Computed values

Q: What does r2SCAN give for a single In impurity atom in a bond-switched amorphous SiO₂ network at ordinary density (in the +2 charge state, mean over the most stable site of each cell) (remark: the glass is a bond-switching model)?
A: The Q_B(In) is 1.50 e and the net spin moment is 1 Bohr magnetons.

Q: What does r²SCAN on r²SCAN+rVV10 geometries give for a surface In atom (bonded to 5 O; 1.5 Å below the adsorbate-free surface's top heavy atom) beside the adsorbed product of the step OH* + aniline → NHPh* + H2O on In₂O₃(111) (bixbyite, hydroxylated, bridging OH: 3.4 nm⁻²) (surface concentration Γ = 0.56 nm⁻²) (remark: the product may have lower forms)?
A: The ground-state partial charge on In from Bader analysis is 1.88 e and the atoms-in-molecules (AIM) charge on In with the core vacancy present and its charge counted is 2.26 e.